crystal & symmetry & system & functional & remark & substitutional energy [eV] \\
\hline
TiIrZn$_2$ & F$\bar{4}$3m & point defect Nb$_\text{Ti}$, 1/8 substitution & r²SCAN+SOC & - & 0.6 \\
VIr$_8$Ni$_2$ & P$\bar{1}$ & point defect Cu$_\text{Ir}$ (site 4 of 4), 1/24 substitution & HSE & doubtful: it includes the strain energy of another functional's geometry & 0.6 \\